At the r²SCAN+rVV10 level, Sc,H-codoped polar orthorhombic Hf₀.₅Zr₀.₅O₂ (Pca2₁) with Sc on 3.12% of cation sites and H on 1.56% of anion sites (stress-free, one quasi-random Zr16Hf15ScO63H cell) shows a CN_eff(Sc) of 6.9, a mean bond length around Sc of 2.151 Å, a CN_eff(Hf) of 6.8, a mean bond length around Hf of 2.132 Å, a CN_eff(Zr) of 6.8 and a mean bond length around Zr of 2.144 Å.
At the r²SCAN+rVV10 level, HfO₂ + 12.5 at.% Sc (cation basis), orthorhombic Pbca, antipolar, with 3.12% of O sites empty to balance the dopant charge (clamped to the polar phase's (111) plane at 0% biaxial strain, in its own lowest orientation, one quasi-random Hf28Sc4O62 cell) shows a CN_eff(Sc) of 6.3, a mean bond length around Sc of 2.140 Å, a CN_eff(Hf) of 6.6, a mean bond length around Hf of 2.123 Å, a CN_eff(O) of 3.4 and a mean bond length around O of 2.125 Å.